Within HSE06, the (001) surface of ordered Ba0.8Sr0.2SnO3 (space group P4/mmm) (outermost layer BaO, subsurface SnO2, BaO, SnO2 and SrO, from the bulk band edges) is found to have an ionization potential of 4.65 eV.
Within r²SCAN with HSE06 band edges, the N_O defect in cassiterite (SnO2) (remark: further charges may be stable) is found to have a transition level above valence band (0/-1) of 2.57 eV and a transition level below conduction band (0/-1) of 0.27 eV.